Calculated properties

monoclinic C20H15NS [P21] by HSE06 → calculated band gap 3.35 eV
rhombohedral LaCuO3 by HSE06 → calculated band gap 1.74 eV